| Compound | Space group | Method | Result |
|---|---|---|---|
| FrCuCm2S4 | Cmcm | r2SCAN+rVV10 | distance to the next valence band of its spin 0.00 eV |
| MgHgZn2Se4 | I-42m | r2SCAN with spin–orbit coupling | valence split off energy 0.34 eV; valence spin splitting 0.00 meV; conduction spin splitting 0.00 meV; conduction spin splitting coefficient α 0.06 eV Å |